DFT results

| formula | space group | method | average volume per atom [Å³/atom] |
|---|---|---|---|
| In1 Pd6 Te1 | P4/mmm, #123 | r²SCAN+SOC | 16 |